First-principles data

Calculations on Hf2ZrTi3Sn3 (Amm2) with r²SCAN+SOC yield an electronic DOS in a window of about ±0.2 eV centered on the Fermi energy of 0.569 states/eV per atom.
With HSE06+D3, we obtain for C6H6N2O4S (Cc) a minimum distance from C to its nearest neighbors of 1.081 angstrom and a longest C–X distance (X = first-shell neighbor) of 1.453 angstrom.
Calculations on La2Al2Ge (Cmcm) with DFT (r2SCAN) yield an electronic DOS in a window of about ±0.2 eV centered on the Fermi energy of 0.700 states/eV per atom.
With DFT (r2SCAN), we obtain for Nb3NiO8 (Cm) (on the lattice of V3NiO8) (remark: doubtful: a control may not isolate what it is meant to, or may not be quite as described) a highest spin moment of any atom of 1.286 μB.
Calculations on Ni5In2Sn (I4/mmm) with PET-OMat-S (machine-learned potential) yield a Hill-averaged shear modulus G_H of 32.58 GPa, a modulus of elasticity (Hill average) of 90.56 GPa, a single-crystal elastic constant C11 of 143.0 GPa, a single-crystal elastic constant C12 of 135.3 GPa, a single-crystal elastic constant C13 of 129.5 GPa and a single-crystal elastic constant C33 of 156.8 GPa.
With hybrid DFT (HSE06), we obtain for Ti3C2As (P63/mmc) (biaxially strained by -3% in the (10-10) plane) a mean atomic volume of 12 Å3/atom.
Calculations on Sc4ZrNi5 (P4/mmm) with DFT-PBEsol yield an electronic DOS in a window of about ±0.2 eV centered on the Fermi energy of 0.808 states/eV per atom.
With DFT (r2SCAN), we obtain for Si4CSn3 (Pmm2) (biaxially strained by -1% in the (001) plane) an electronic DOS in a window of about ±0.2 eV centered on the Fermi energy of 0.123 states/eV per atom, an E(ε) − E(0) of 1.783 meV atom⁻¹ and a mean in-plane stress (negative in compression) of -1.291 GPa.
With hybrid DFT (HSE06), we obtain for NaRhF6 (R-3) (biaxially strained by +0.5% in the (0001) plane) a highest spin moment of any atom of 1.364 μB.
Calculations on C6H8N2 (P21/c) with r²SCAN+D3(BJ) (remark: without LO-TO splitting) yield a highest phonon wavenumber at q = 0 (without LO–TO splitting) of 3141 1/cm.
Calculations on CdI3 (C2) with DFT-PBEsol yield a hole eff. mass (directional harmonic avg.) of 1.256 m_0.
With SCAN, we obtain for H4Pb2CuO4Br2 (P4mm) (constrained to the H4Pb2CuO4Cl2 lattice) a magnetic moment of 0.1 μB per atom.
With DFT-PBEsol, we obtain for Sr2LiAl7 (P-4m2) (remark: without LO-TO splitting) a highest phonon wavenumber at q = 0 (without LO–TO splitting) of 387 1/cm.
Calculations on Y4BiS3 (I4/mmm) with r²SCAN+SOC yield a ΔH_f of -1.9 eV/atom.
With DFT-PBEsol, we obtain for Mn2FeIn3 (P4/mmm) a ΔH_f of 0.2 eV/atom.
With TPSS, we obtain for ScInN2 (R-3m) a calculated band gap of 1.9 eV.